First-principles data

monoclinic InGaZnO₄ [P2/m], Li_Zn-Al_Ga associate, row-ordered Ga/Zn, charge state -1 by DFT (r2SCAN) (remark: such values missed their lab check) => initial-state O 1s binding-energy shift from the perfect crystal (one atom 1.2 Å from the defect's centre) -0.90 eV, initial-state O 1s binding-energy shift from the perfect crystal (one atom 1.5 Å from the defect's centre) -0.93 eV, initial-state O 1s binding-energy shift from the perfect crystal (one atom 2.6 Å from the defect's centre) -0.79 eV, initial-state O 1s binding-energy shift from the perfect crystal (one atom 2.7 Å from the defect's centre, the lower in value of 2 sorts there) -0.67 eV, initial-state O 1s binding-energy shift from the perfect crystal (one atom 2.7 Å from the defect's centre, the higher in value of 2 sorts there) -0.57 eV, initial-state O 1s binding-energy shift from the perfect crystal (one atom 2.8 Å from the defect's centre) -0.81 eV
amorphous SiO₂ surface bearing 4.1 OH groups per nm², reaction O-[C4H12NSi]* + Mo(NtBu)2(NMe2)2 → O-Mo(NtBu)2(NMe2)* + [C4H12NSi]NMe2 (Mo(NtBu)2(NMe2)2 = bis(tert-butylimido)bis(dimethylamido)molybdenum) at a full inhibitor layer of bis(dimethylamino)dimethylsilane (bound by SiMe2(NMe2)2 + H* → SiC4H12N* + C2H7N; 2.1 per nm²), less one molecule per cell,, at a gas pressure of 10 Pa, in a 1.45 nm² simulation cell by transition-state theory on optB88-vdW//r2SCAN+rVV10 (remark: not checked against measurements; one patch of a glass that a learned potential made; the reference layer relaxed to a lower form; the slab has a lower form; with estimated vibrations) => log10 of the net rate per site in s⁻¹, ignoring competing reactions (150 °C) -13.7, log10 of the net rate per site in s⁻¹, ignoring competing reactions (250 °C) -12.6, log10 of the net rate per site in s⁻¹, ignoring competing reactions (350 °C) -11.9